DFT results

Compound; Space group; System; Functional; Remark; Result
Mo2N; I41/amd, No. 141; Au hopping between interstitial positions; optB86b-vdW on r2SCAN geometries; "not checked against measurements; the host's order may not be its lowest; the perfect host can distort, which makes this less sure; a lower, rearranged form of the interstitial may be missing; the whole cell distorts, so it may depend on the cell's size"; "barrier to migration parallel to the (001) plane 2.03 eV; Em (3D) 2.15 eV; solution energy at the highest saddle point, relative to bulk Au 7.50 eV"
amorphous SiO2 surface with an OH density of 4.1 nm⁻²; -; reaction O-H* + SiMe3(NEt2) → O-SiMe3* + HNEt2 (SiMe3(NEt2) = (diethylamino)trimethylsilane), A = 1.45 nm² per cell; ωB97M-V//r2SCAN+rVV10; "r2SCAN+rVV10 missed its lab check on barriers; one patch of a glass that a learned potential made; the reference surface relaxed to a lower form; the slab has a lower form"; "transition-state energy referenced to the reactants at infinite separation -0.68 eV; highest barrier measured from an on-path minimum 0.54 eV"
a-In–Ga–Zn–O with cation ratio In:Ga:Zn = 4:1:1; -; In atom (bonded to 5 O at 2.05 to 2.19 Å) (the higher in coupling of 2 such), undefected host, quenched structure no. 4; HSE06 on r2SCAN geometries; "such values missed their lab check, which had only other elements; a learned potential made the glass"; quadrupole coupling constant C_Q of ¹¹⁵In 114 MHz
bare W(110); -; "reaction Mo(cht)(CO)3 → C10H7MoO3* + H* (by C-H scission; Mo(cht)(CO)3 = tricarbonyl(cycloheptatriene)molybdenum) at a full inhibitor layer of aniline (bound by aniline → C6H6N* + ½ H2; 2.0 per nm²), less one molecule per cell,, 1.48 nm² cell"; r2SCAN+rVV10; not checked against measurements; "transition-state energy referenced to the reactants at infinite separation -5.69 eV; energy barrier with respect to the adsorbed state 0.24 eV; shift of the transition-state energy by the inhibitor, inhibited less uninhibited surface, each at its best site 0.42 eV; ΔE_rxn (separated reactants → adsorbed products) -6.73 eV"
amorphous In-Zn mixed oxide with a molar In-to-Zn ratio of 2:1; -; "In atom (bonded to 5 O; 2.52 Å from the defect) at interstitial H (charge -1; as a hydroxyl; nearest metals In at 2.3 Å, Zn at 2.3 Å, In at 2.4 Å, In at 2.5 Å and In at 2.9 Å)"; HSE06 on r2SCAN geometries; "such values missed their lab check, which had only other elements; a learned potential made the glass; it may ionize in a larger cell; metals trap two of the electrons, and in HSE06 such forms are almost never as stable as charge +1; includes a lasting rearrangement of the glass"; quadrupole coupling constant C_Q of ¹¹⁵In -213 MHz
O–Hg pair (neutral atoms, isolated); -; energies in the center-of-mass system, collision at zero impact parameter, lowest state found; scalar-relativistic LDA; not checked against measurements; "distance of closest approach at 1000 eV 0.4974 Å; distance of closest approach at 3000 eV 0.3357 Å"
beta-Si3N4; P63/m, No. 176; H–Al complex (H_i–Al_Si), net charge -1, electron spin 1/2, roughly Cs local symmetry; DD-PBE0 on HSE06 geometries; this charge is never the stable one; "integrated spin density summed over all Al sites 0.00 electrons; integrated spin density summed over all H sites 0.80 electrons; integrated spin density summed over all N sites 0.20 electrons; integrated spin density summed over all Si sites 0.00 electrons"
bare C54-TiSi2(001); -; "B atom (in B2H6; bonded to 4 H, and to Ti of the surface) of reacted B2H6 (rearranged), coverage 0.64 per nm²"; RPBE ΔSCF on r2SCAN+rVV10 geometries; "not checked against measurements; the thin slab distorts; the surface is metastable, as it has a lower form; other products may be lower"; ΔBE(B 1s) vs. B bonded to 4 H and B in B2H6(g) after adding Φ of the adsorbate-free surface -4.07 eV